r²SCAN + SOC run on rubidium radium bismuth oxide RbRa2BiO5 [Immm] finished: valence-band spin splitting = 0.00 meV, spin-splitting parameter α of the valence band = 0.00 eV Å, magnitude of the conduction-band spin splitting = 0.00 meV, spin-splitting parameter α of the conduction band = 0.00 eV Å
r2SCAN run on intermetallic Ni3Al2 [P4/mmm] finished: magnetisation μ_0M = 0.047 T, spin polarization at the Fermi level = -23 %
r²SCAN+rVV10 run on TlCr2Se4 [P2/m] finished: NN Cr–Se separation = 2.51 Å, NN Tl–Se separation = 3.19 Å
r2SCAN run on HfZrRh6 [P4/mmm] finished: number of electrons in occupied 5d states per Hf atom = 2.9, occupied Hf 5d band center relative to the Fermi level = -2.96 eV, number of electrons in occupied 4d states per Zr atom = 2.9, occupied Zr 4d band center relative to the Fermi level = -2.84 eV, number of electrons in occupied 4d states per Rh atom = 8.2, occupied Rh 4d band center relative to the Fermi level = -2.62 eV
r²SCAN+U+rVV10 run on sodium silver copper chloride NaAg2CuCl5 [Cmc21] finished: charge-current spin polarization P_j = -97 %
r²SCAN+rVV10 run on mercury rhenium oxide Hg2ReO5 [P-1] finished: effective electron mass at 19° to the ab-plane normal = 0.29 m_e, m_e* (17° from [1−11]) = 0.70 m_e, m_e* (8° from [110]) = 1.1 m_e
r2SCAN run on intermetallic Mg3In4 [Cmmm] finished: Fermi-level density of states = 0.36 per eV per atom
r2SCAN run on intermetallic MoPd6Cu [P4/mmm] finished: bare plasma frequency ω_pl = 3.30 eV, Fermi velocity v_F (rms) = 3.37 ×10⁵ m/s, product of resistivity and mean free path = 17.5 ×10⁻¹⁶ Ω m², ħω_p,min = 3.02 eV, ħω_p (max) = 3.43 eV, ρλ along the most favorable axis = 17.0 ×10⁻¹⁶ Ω m²